Computed values

Task: estimate the transition-state theory with Eckart tunneling on r²SCAN-D4//ωB97X-D3(BJ) result for the gas-phase oxidative addition Ir(Me-amd)(CO)2 + N2H4 → Ir(Me-amd)(NH2)2(CO)2 (Me-amd: N,N'-dimethylacetamidinate) (remark: the same calculation in ωB97M-V missed its lab check on rates; spin-contaminated; may be far slower at low pressure).
Answer: log10 of the high-pressure-limit rate constant (cm³ molecule⁻¹ s⁻¹) at 100 °C -37.7, log10 of the high-pressure-limit rate constant (cm³ molecule⁻¹ s⁻¹) at 200 °C -32.9, log10 of the high-pressure-limit rate constant (cm³ molecule⁻¹ s⁻¹) at 300 °C -29.8 and log10 of the high-pressure-limit rate constant (cm³ molecule⁻¹ s⁻¹) at 400 °C -27.5

Task: estimate the transition-state theory on ωB97M-V//r²SCAN+rVV10 result for the reaction In(CH3)2* → InCH3* + CH3* (decomposition of an adsorbed fragment; the group's CH3 moves to a surface Al atom that is three or more bonds from its site, and its In atom bonds to a surface As atom that is two bonds from its site) at two bonded surface atoms (Al-CH3 and As-In(CH3)2) on otherwise bare AlAs(110) (1.36 nm² surface cell) (remark: r2SCAN+rVV10 missed its lab check on barriers).
Answer: lg(k/s⁻¹) at 400 °C 9.4, lg(k/s⁻¹) at 550 °C 9.9 and lg(k/s⁻¹) at 700 °C 10.3

Task: estimate the harmonic transition-state theory on optB88-vdW//rev-vdW-DF2 result for Al(CH3)3Cl* + RuCl(CO)3* -> Ru(CH3)Cl(CO)3* + Al(CH3)2Cl* on Al/Ru-terminated RuAl (110) (remark: the same calculation in rev-vdW-DF2 missed its lab check on barriers; the barrier may be far too high, as the path may not begin at the reactant's lowest pose; only an estimate, as no saddle converged).
Answer: log10(k_f/s⁻¹) at 200 °C, per site at unit coverages 2.6, log10(k_f/s⁻¹) at 300 °C, per site at unit coverages 4.5, log10(k_f/s⁻¹) at 400 °C, per site at unit coverages 5.9 and log10 of the backward rate constant in site⁻¹ s⁻¹ at 300 °C and unit coverages -2.7

Task: estimate the DFT-r2SCAN result for an O atom (bonded to 1 In and 2 Ga; 2.46 Å from the defect) at an O vacancy holding one H (charge +1; as H on metal; the missing O was bonded to 3 Ga; nearest metals Ga at 1.6 Å, Ga at 2.8 Å, Ga at 2.9 Å, In at 3.1 Å and Ga at 3.5 Å) in a-In-Ga-O (cation ratio In:Ga = 1:2) (remark: not checked against measurements; a learned potential made the glass; without the cell's charged background, about 0.2 eV higher per unit of positive charge; with the core hole its sign may differ).
Answer: O 1s XPS binding energy shift (initial-state approximation) referenced to the mean of all O sites in the defect-free film -0.05 eV and initial-state O 1s core-level binding energy shift relative to the same atom in the defect-free structure 0.42 eV